Calculations on the polar Pca2₁ phase of ZrO₂ with 3.12 cat.% Ca and 6.25 cat.% Nb (zero external stress, one special quasi-random Zr₂₉Nb₂CaO₆₄ cell, domain-wall-free switching with interchange of the spacer and polar layers) with r2SCAN+rVV10 (remark: not checked against measurements) yield an energy of the reversed state relative to the start, with the dopants left in place of -0.3 meV per formula unit and a spontaneous polarization (half the charge switched along c) of 53.8 μC/cm². Calculations on HfO₂ (Pca2₁) doped with Ti at 12.5% of the cation sublattice (ε = +2% (biaxial), (001) film, Hf₂₈Ti₄O₆₄ SQS supercell, uniform P reversal, spacer and polar layers trading places) with r2SCAN+rVV10 (remark: not checked against measurements) yield an energy of the reversed state relative to the start, with the dopants left in place of -3.3 meV per formula unit and a spontaneous polarization (half the charge switched along c) of 39.3 μC/cm². Calculations on polar orthorhombic (Pca21) ZrO2 with uncompensated vacancies on 3.12% of the O sites ((001) film at +2% biaxial strain, Zr32O62 cell, uniform polarization reversal through the tetragonal structure) with r2SCAN+rVV10 (remark: not checked against measurements; an electronic state is unsure; the tetragonal structure is distorted) yield an energy of the reversed state relative to the start, with the dopants left in place of 0.1 meV per formula unit and a spontaneous polarization (half the charge switched along c) of 48.8 μC/cm². Calculations on the polar Pca2₁ phase of HfO₂ with 6.25 cat.% Ca and 6.25 cat.% W (zero external stress, one special quasi-random Hf₂₈Ca₂W₂O₆₄ cell, domain-wall-free switching with interchange of the spacer and polar layers) with PBEsol (remark: not checked against measurements) yield an energy of the reversed state relative to the start, with the dopants left in place of -3.7 meV per formula unit and a spontaneous polarization (half the charge switched along c) of 53.8 μC/cm².